At the SevenNet-0 (machine-learned potential) level, Mg₂TaN₃ (space group C2/c, no. 15) (remark: without LO-TO splitting) shows a top zone-centre optical mode of 780 cm^-1.
At the DFT-r2SCAN level, a ruthenium atom occupying a rhodium lattice site (Ru_Rh) (site 1 of 2) in Ti₂CrRh₂CoAl₂ (space group P4̄m2, no. 115) (substituted fraction x = 1/8) shows a substitution energy E_sub of 0.12 eV.
At the optB86b-vdW+U level, the (100) surface of TiSiO4 (space group P-421m) (10.9 Å film) shows a conduction band minimum below the vacuum level of 5.47 eV.
At the r²SCAN+SOC level, the Y₂Al₃Si₂ (001) surface (space group C2/m, no. 12) (19.3 Å thick) shows a work function φ of 3.75 eV.
According to DFT-HSE06, a (010) thin film of Ta₃Mo₂Rh (slab thickness ca. 13 Å, Miller indices {110} referred to the underlying cubic lattice) has a work function φ of 4.91 eV.
According to DFT-r2SCAN, the Ti₃Nb₂Ru₅ (110) surface (space group P4/mmm, no. 123) (8.7 Å thick) has a surface energy σ of 2.45 J m⁻².
At the DFT-r2SCAN level, the K₄HgP₂ (112̄0) surface (space group R3̄m, no. 166) (14.0 Å thick) shows a conduction band minimum below the vacuum level of 1.98 eV.
At the DFT (LDA) level, a neutral antimony-site vacancy (V_Sb) in Hf₃Zr₃CoSb₂ (space group P6̄2m, no. 189) (27-atom simulation cell) shows a density of electronic states g(E) within roughly 0.4 eV on either side of the Fermi level of 1.001 states/eV per atom.
According to DFT-r2SCAN, Ca₃Zr₃Te₃S₂O₁₆ (space group P1, no. 1) (pair in the far arrangement) has an energy change ΔE on forming the pair from isolated defects of -0.082 eV.
At the PET-MAD-S 1.6+D3(BJ) (machine-learned potential) level, an ultrathin sheet of Hf₂ZrS₄Se₂ (space group C2, no. 5) (number of layers: 3) shows an energy of cleavage of 0.35 J m⁻².
According to DFT-PBEsol, the ScPt₂Si (110) surface (space group Cmcm, no. 63) (6.9 Å thick) has a work function φ of 5.10 eV.
At the PET-MAD-S 1.6 (machine-learned potential) level, a neutral Zn vacancy (site 3 of 3) in Ca2Au3Zn4Al (space group P-4m2) (30-atom cell, from the pure elements) shows a defect formation enthalpy ΔHf of 0.71 eV.